With rev-vdW-DF2, we obtain for a neutral vacant Rh site in LaRhPdGa₂ (space group P4/nmm) (supercell of 30 atoms) a density of states within about 0.4 eV of the Fermi level of 0.580 states/eV per atom.

With PET-OMAD-S+D3(BJ) (machine-learned potential), we obtain for an InGa₂B₂P₅(11-20) slab (space group R3m) (t_film = 7.3 Å) a surface energy of 0.88 J/m².

Calculations on neutral antisite Mo on the Nb sublattice in Nb₂WMo (space group P4/mmm) (supercell of 32 atoms) with r²SCAN yield a density of states within about 0.4 eV of the Fermi level of 0.622 states/eV per atom.

With GGA-PBEsol, we obtain for VPt2Si3 (space group P-4m2) a density of states within about 0.4 eV of the Fermi level of 0.600 states/eV per atom, a spin polarisation near the Fermi level of 53.54 % and a largest spin moment on one atom of 0.705 μB.